Computed values

Task: estimate the r2SCAN result for SrPtAgGa2 (P4/nmm).
Answer: platinum 5d occupation number per atom 9.1, centre of gravity of the occupied Pt 5d states with respect to the Fermi energy -3.51 eV, silver 4d occupation number per atom 9.8, centre of gravity of the occupied Ag 4d states with respect to the Fermi energy -5.15 eV, gallium 4s occupation number per atom 1.4 and centre of gravity of the occupied Ga 4s states with respect to the Fermi energy -6.41 eV

Q: What does HSE06 give for Bi3CuO6 (Cmc21)?
A: The max. abs. magnetic moment per Cu atom (within atomic spheres) is 0.52 μ_B and the max. abs. magnetic moment per O atom (within atomic spheres) is 0.13 μ_B.